DFT results

Crystal; System; Theory; Remark; Result
(101) surface of α-cristobalite SiO2 with 4.9 Q³ silanols/nm²; "band of the bend of OH bonded to Si (mixed with the Si-O stretch of OH bonded to Si; one mode per cell) at the reacting site before the step O-HfCl3* + MeOH → O-HfCl2(OMe)* + HCl (earlier: HfCl4 binds at O-H and loses Cl as HCl), supercell cross-section 1.6 nm²"; GGA-PBEsol; such values missed their lab check in r2SCAN+rVV10; harmonic vibrational frequency 908 cm-1
Si(100)-(2×1), with one H on each dimer atom; "band of the Si-H stretch of SiH bonded to three Si (the higher in wavenumber of 2 such; one mode per cell) at the reacting site after the step Si-H* + Hf(NEt2)4 → Si-Hf(NEt2)3* + HNEt2, 1.2 nm² cell"; r2SCAN+rVV10; the product may have lower forms; "harmonic vibrational frequency 2188 cm-1; anharmonic frequency (Morse estimate) 2111 cm-1; ν̃_harm with H replaced by ²H 1572 cm-1"